Simulation summary

* interstitial O at the asymmetric 52.2° grain boundary (3 -4 0)/(2 -11 10) (Σ75) in fcc Cu, site ranked 31 of 96 from the most stable by a learned potential, 1.04 solute atoms per nm²: DFT (r2SCAN) shortest O–Cu interatomic distance 1.99 Å, QTAIM (Bader) atomic charge of the O solute -1.11 e, V_Voronoi(O solute) 8.8 Å^3